{"formula": "amorphous SiO2 with a surface OH concentration of 4.1 × 10¹⁴ cm⁻²", "case": "etch step (*O)3SiF + CF4(g) → (*O)2SiF2 + *OCF3 (CF4 breaking the Si-O back bond), 1.45 nm² slab cell, reaction at the Si with starting bonds of 1.58 Å to F and 1.60, 1.61 and 1.63 Å to O, of which the 1.63 Å one is cleaved", "xc": "r2SCAN+rVV10", "remark": "not checked against measurements; one patch of a glass that a learned potential made; one site of one small amorphous model; the reference surface relaxed to a lower form; the surface is metastable, as it has a lower form", "adsorption energy E_ads before reaction (negative = exothermic) [eV]": -0.36, "product energy minus the sum of the isolated reactant energies [eV]": -1.50}